Simulation summary

SG4 gives a (11$\bar{2}$0) slab of In$_{4}$PSb$_{3}$ [R3m, rhombohedral] (t$_{film}$ = 11.2 Å) (remark: doubtful: it includes the strain energy of another functional's geometry) a surface energy of 0.39 J/m^2.